Computed values

Q: What does OFR2 give for TaMoSe3Te [Pmm2] (remark: doubtful: the cell's symmetry or starting geometry may have kept it from a lower structure)?
A: The DOS within ~0.4 eV of E_F is 0.606 states/eV per atom.